Within HSE06+SOC, the Hg$_x$Mg$_{1-x}$Se (x = 0.4375)/Zn$_{0.5}$Cd$_{0.5}$Se$_{0.5}$Te$_{0.5}$ interface, (001) orientation, at the in-plane lattice constant of ZnTe is found to have an electron barrier from the first layer into the second layer of 0.504 eV, a hole barrier from the first layer into the second layer of -0.571 eV, a computed energy gap of the first layer of 1.54 eV and a computed energy gap of the second layer of 1.47 eV. CdTe/Cd0.875Mg0.125Se0.1875Te0.8125 on CdTe(001) was studied in HSE06+SOC, where its electron barrier from the first layer into the second layer equals -0.0778 eV, its hole barrier from the first layer into the second layer equals 0.116 eV, its computed energy gap of the first layer equals 1.27 eV and its computed energy gap of the second layer equals 1.31 eV. Within r2SCAN+rVV10 with HSE06 band edges, the KCl(110) [Fm$\bar{3}$m]/RbLaSe$_2$(10$\bar{1}$4) [R$\bar{3}$m] heterojunction is found to have a hole barrier from the film into the substrate of -2.40 eV and an electron barrier from the substrate into the film of 1.32 eV. Fm-3m NaF(100) on Pm-3m PbTiO3(100) was studied in r2SCAN+rVV10 with HSE06 band edges, where its hole barrier from the film into the substrate equals -3.02 eV and its electron barrier from the substrate into the film equals 3.11 eV.